Computed values

DFT-r2SCAN gives rock-salt cerium mononitride (at 600 K) a cubic forces at classical thermal displacements percent of harmonic of 19, a four phonon percent of heat carrying phonons scattering of 10 and a tunnelling percent of conductivity of 2.

DFT-r2SCAN predicts that Gd3AlO6 in Cmc2_1, no. 36 has a rms displacement along one axis at 0 K (Gd) of 0.030 Å, a rms displacement along one axis at 0 K (Al) of 0.043 Å and a rms displacement along one axis at 0 K (O) of 0.055 Å.

r2SCAN+U gives CrSnO4 in C2/m, no. 12 (remark: without LO-TO splitting) a top optical phonon of 779 cm⁻¹.

r2SCAN+rVV10 and r2SCAN predicts that MgAl2TeSe3 in P1, no. 1 has a strongest Raman line of 117 cm-1, a strongest Raman line percent of area of 32, a strongest Raman line efficiency of 710 ×10⁻⁹ per cm per sr, a total Raman efficiency of 2200 ×10⁻⁹ per cm per sr and a mean electronic permittivity of 5.34.